gas-phase reaction PH2(nPr) → PH2 + nPr; a collision-limit estimate on r2SCAN-D4//PBE0-D3(BJ) (remark: not checked against measurements); upper limit of log10 k∞ (k∞ in s⁻¹) at 200 °C: -10.0; upper limit of log10 k∞ (k∞ in s⁻¹) at 300 °C: -4.9; upper limit of log10 k∞ (k∞ in s⁻¹) at 400 °C: -1.3
the gas-phase reaction [In(OtBu)3]2 → 2 In(OtBu)3; a collision-limit estimate on ωB97M(2)//PBE0-D3(BJ) (remark: not checked against measurements); upper limit of log10 k∞ (k∞ in s⁻¹) at 200 °C: -5.1; upper limit of log10 k∞ (k∞ in s⁻¹) at 300 °C: -0.5; upper limit of log10 k∞ (k∞ in s⁻¹) at 400 °C: 2.6
gas-phase reaction InMe(OH)2 → In(OH)2 + Me; a collision-limit estimate on ωB97M-V//PBE0-D3(BJ) (remark: not checked against measurements); upper limit of log10 k∞ (k∞ in s⁻¹) at 200 °C: -11.6; upper limit of log10 k∞ (k∞ in s⁻¹) at 300 °C: -6.5; upper limit of log10 k∞ (k∞ in s⁻¹) at 400 °C: -2.9
the gas-phase reaction Mo(CF3)F5 → MoF5 + CF3; a collision-limit estimate on ωB97M-V//PBE0-D3(BJ) (remark: not checked against measurements); upper limit of log10 k∞ (k∞ in s⁻¹) at 200 °C: 11.2; upper limit of log10 k∞ (k∞ in s⁻¹) at 300 °C: 12.7